InAl4P2Sb3 (Imm2, #44) / DFT-HSE06 / calculated band gap E_g 1.4 eV
IrZr3 (Pm-3n, #223) / SOGGA (remark: without LO-TO splitting) / highest optical phonon frequency at Γ 258 cm-1
inverse Heusler CoMn2Si (F-43m, #216) / DFT-r2SCAN (remark: doubtful) / formation energy -0.3 eV atom⁻¹
CuMn4Hf5 (P4/mmm, #123) / WC / magnetic moment per atom 0.2 μB per atom
OsCl4 (Cmmm, #65) / PBEsol+SOC / largest local spin magnetic moment μ_spin 1.125 μB / maximum absolute local orbital moment 0.150 μB
AgInSiSe4 (I-4) / PET-OMAD-S (machine-learned potential) / bulk modulus B 34 GPa
Cu4Pd8Sc3Y (Immm, #71), -1.5% uniaxial strain along [001] / DFT-r2SCAN / calculated band gap E_g 0.0 eV
Ga5Al3TeSe7 (P3m1), -2.25% biaxial strain in the (0001) plane / rev-vdW-DF2 / calculated smallest direct gap 0.433 eV